Calculated properties

Q: What does RPBE at r2SCAN's lattice give for a pair made of a F interstitial and O on the F site in cubic CaF2 (-1 charge state, C_3v configuration)?
A: The d(O–F) at the defect is 2.148 angstrom.